Calculated properties

We ran PBE0@PBE on the (110) surface of antifluorite Rb2Se in Fm-3m (11.5 Å film) and found that its calculated lowest direct band-gap energy E_dir is 3.142 eV.